Crystal & Space group & Functional & Remark & Heat of formation [eV per atom] & lab value \\
\hline
InWN$_{2}$ & P6$_{3}$/mmc & WC & doubtful: it includes the strain energy of another functional's geometry & -0.34 & - \\
AlB$_{7}$P$_{8}$ & Imm2 & LAK & doubtful: it includes the strain energy of another functional's geometry & 0.06 & - \\
Ti3GeO8 & Cm & r²SCAN & doubtful: it includes the strain energy of another functional's geometry & -2.93 & - \\
cubic germanium monotelluride & - & GGA-PBE & - & -0.08 & GeTe (R3m): formation enthalpy = -7.8 kcal/mol (298 K) \\
RuPdSi$_{2}$ & P2$_{1}$ & SevenNet-l3i5 (machine-learned potential) & - & -0.55 & - \\
ScBa$_{2}$Cu$_{3}$O$_{7}$ & Pmmm & GGA-PBE & - & -1.76 & - \\
Pb$_{2}$TiSnO$_{6}$ & P4/mmm & r²SCAN & - & -2.07 & - \\
AgIn$_{2}$ & I4/mcm & GGA-PBE & - & 0.06 & - \\
GeBi2Sb2Se7 & P3m1 & r²SCAN & doubtful: it includes the strain energy of another functional's geometry & -0.30 & - \\
SrZrPd$_{4}$Si$_{4}$ & P4mm & GGA-PBE & - & -0.70 & - \\
BaCaSn2O6 & P4/mmm & r²SCAN & doubtful: it includes the strain energy of another functional's geometry & -2.44 & - \\
Nb$_{4}$TaN$_{5}$ & R$\bar{3}$m & SCAN & doubtful: it includes the strain energy of another functional's geometry & -1.08 & - \\
NbTi$_{3}$O$_{8}$ & Cm & r²SCAN & - & -3.17 & - \\
KMgScH6 & P-6m2 & r²SCAN & - & -0.21 & - \\
Ag$_{2}$TaNbO$_{6}$ & R3 & TPSS & doubtful: it includes the strain energy of another functional's geometry & -1.92 & - \\
SnSiO$_{4}$ & P2$_{1}$/c & DFT-LDA & doubtful: it includes the strain energy of another functional's geometry & -2.48 & - \\
SrCaVO$_{4}$ & I4mm & DFT-LDA & - & -3.18 & - \\
Ni3Au3Sn2 & Pm & WC & doubtful: it includes the strain energy of another functional's geometry & -0.07 & - \\
HfNiSi$_{4}$ & R$\bar{3}$m & GGA-PBE & - & -0.35 & - \\
Ga$_{7}$P$_{4}$As$_{3}$ & Cm & PET-OMAD-S (machine-learned potential) & - & -0.36 & - \\
AsGaSe$_{2}$Te & R3m & DFT-LDA & doubtful: it includes the strain energy of another functional's geometry & -0.18 & - \\
Mn$_{2}$AuZn & P4/mmm & GGA-PBEsol & - & 0.07 & - \\
Ti3AlN4 & R-3m & r²SCAN & - & -1.78 & - \\
GaAlBAs$_{3}$ & P6$_{3}$mc & optB88-vdW & doubtful: it includes the strain energy of another functional's geometry & 0.14 & - \\